At the r2SCAN+rVV10 level, amorphous Hf₀.₈₃Al₀.₁₇O₁.₇₇N₀.₀₉ (remark: a learned potential made the glass) shows an electronic dielectric constant of 4.34 and an ε(0) of 19.1.